First-principles data

Within HSE06, β-Sn₃N₄ is found to have an atomic volume of 17 Å³ per atom. La₂CoAuC (lanthanum cobalt gold carbide) (P4/mmm, No. 123) was studied in PBEsol, where its atomic volume equals 20 Å³ per atom. Within MACE-MPA-0 (machine-learned potential), Ge1 Pt2 Si1 Zr2 (R3m, No. 160) is found to have an atomic volume of 19 Å³ per atom. Within MACE-MPA-0 (machine-learned potential), intermetallic RuCuAl₃ (I4mm, No. 107) is found to have an atomic volume of 14 Å³ per atom. intermetallic Y₂PdAg (P4/mmm, No. 123) was studied in r2SCAN, where its atomic volume equals 23 Å³ per atom. W2Si3Ge (Amm2) was studied in MACE-MPA-0 (machine-learned potential), where its atomic volume equals 14 Å³ per atom. intermetallic Ti₂TaMo₃ (P4mm, No. 99) was studied in PET-OMAD-S (machine-learned potential), where its atomic volume equals 16 Å³ per atom. N4 Si1 Y2 Zn1 (Pm, No. 6) was studied in PET-OMat-S+D3(BJ) (machine-learned potential), where its atomic volume equals 15 Å³ per atom. Within LDA, ZnTaNbN₄ (zinc tantalum niobium nitride) (Imma, No. 74) is found to have an atomic volume of 11 Å³ per atom. B2 Mg1 S4 (I4/m, No. 87) was studied in HSE06, where its atomic volume equals 18 Å³ per atom. ZrTi₃V₈N₄ (zirconium titanium vanadium nitride) (I4mm, No. 107) was studied in PBEsol, where its atomic volume equals 12 Å³ per atom. Hg1 Se3 Te2 Zn4 (C2, No. 5) was studied in PBEsol, where its atomic volume equals 26 Å³ per atom.